Computed values

1. Ta₃SnGe₅ (C2): HISS+SOC calculated band gap 0.00 eV
2. ordered Sn₀.₂Ge₀.₈Se (C2/m), ε_[100] = +1%, uniaxial: rVV10 calculated band gap 0.00 eV
3. GeSi₅ (P2/c), under biaxial strain of +3% in the (001) plane: r2SCAN meta-GGA calculated band gap 0.26 eV
4. Li₂LaSbTe₃S (Pm): GW (G0W0@r²SCAN) calculated band gap 1.55 eV